Calculated properties

[GGA-PBEsol] wurtzite GaN alloyed with Zn and Hf at 8.33% and 8.33% of the cation sites, respectively, (0001)-oriented film at +2% epitaxial strain, biaxial, one Ga40Zn4Hf4N48 special quasirandom structure, uniform switching through the hexagonal layered (h-BN-type) phase (remark: not checked against measurements): polarisation switching barrier = 341.2 meV per formula unit, ΔE(reversed − initial), same dopant site occupancy = -1.1 meV per formula unit, spontaneous polarization P_s (half the switched charge along c) = 118.8 μC/cm²
[r2SCAN meta-GGA] alpha-quartz germanium(IV) oxide in P3_121, P_Ge–Y_Ge center, charge 0, C1 symmetry, local vibrational mode: the 7th highest of 9, mostly of atoms other than the defect's P, in a phonon gap (remark: its lab check passed, but had no case like this): harmonic frequency ω = 412 cm^-1
[harmonic transition-state theory on rev-vdW-DF2] CH3CH(CH3)NC(CH3)N* dissociating to CH3CH(CH3)NCCH3* + N* on Al/Cu-terminated θ-CuAl2(101) (remark: this method missed its lab check on barriers; the surface itself rearranges; a lower minimum than the products' lies just after the saddle): 300 °C reverse rate constant per site at unit coverages, log10(k/s⁻¹) = 2.6
[HSE06 on r2SCAN geometries] amorphous In-Ga-Zn oxide (In:Ga:Zn = 1:3:6), Zn atom (bonded to 4 O; 2.81 Å from the defect) at an O vacancy holding one H (charge +1; as H on metal; the missing O was bonded to 1 Ga and 3 Zn; nearest metals Ga at 1.8 Å, Zn at 2.0 Å, Zn at 2.3 Å, Zn at 2.8 Å and Ga at 3.4 Å) (remark: such values missed their lab check; a learned potential made the glass): ⁶⁷Zn NQCC (C_Q) = 30.1 MHz
[HSE06 hybrid DFT] HfZrO4 in Pc, W on Hf's site next to Y on Zr's site, polar orthorhombic phase, Hf and Zr in alternate (001) planes, charge -1, spin 1, about C1 symmetry, nucleus: W with 7 O at 1.96 to 2.28 Å, part of the defect and with the most spin (remark: transition-metal guests' couplings missed their lab check; much of the isotropic part may be the PAW potential's error; the PAW potential made test molecules' isotropic parts too large; the orbital term is left out, and may be large; the isotropic part lacks core polarization; in a test radical the isotropic part was over 25% off the all-electron value): isotropic component of the ¹⁸³W hyperfine interaction = -178 MHz
[r2SCAN with semicore states] amorphous In-Ga-Zn oxide (In:Ga:Zn = 4:1:1), In atom (bonded to 6 O at 2.10 to 2.25 Å), defect-free, quenched sample 6 (remark: such values missed their lab check, which had only other elements; a learned potential made the glass): ¹¹⁵In NQCC (C_Q) = 116 MHz
[RPBE ΔSCF on r2SCAN+rVV10 geometries] adsorbate-free Cu(100), C atom (bonded to 3 H and N; one of 6 alike) of intact adsorbed HfCp(NMe2)3, adsorbed at a surface density of 0.99 × 10¹⁴ per cm² (remark: not checked against measurements): work-function-corrected C 1s BE shift (adsorbate-free surface Φ added) relative to C coordinated to 3 H and one N in tris(dimethylamino)cyclopentadienylhafnium vapor = -0.56 eV
[rev-vdW-DF2] reaction Pt(CH3)3(Cp)* → Pt(CH3)2(Cp)* + CH3* on Si-terminated PtSi(011) (axes b < a < c) precovered with 3.8 N(CH3)2 per nm², periodic surface cell of 1.58 square nanometres (remark: this method missed its lab check on clean surfaces' barriers): E_TS − E_IS, with the adsorbed reactant as initial state = 0.97 eV, transition-state energy referenced to the vapour-phase reactant = 0.46 eV